1. Y2Sc2AlN5 [Cm], -2.4% uniaxial strain along [100]: GGA-PBEsol volume 12.0 Å³/atom
2. Li3CrS4 (lithium chromium sulfide) [P-43m, #215]: LDA volume 23.2 Å³/atom
3. MgGeN2 [P3m1, #156]: PET-OMat-S (machine-learned potential) volume 12.3 Å³/atom
4. CdI2-type HfSe2, +1.6% uniaxial deformation along [11-20]: PET-MAD-S 1.6+D3(BJ) (machine-learned potential) volume 25.3 Å³/atom